LaPdSn (P-62m) by hybrid DFT (HSE06) → calculated VBM–CBM gap 0.0 eV
In3AlP3As (Amm2), cell parameters taken from Ga3AlP3As by DFT-LDA → calculated VBM–CBM gap 1.0 eV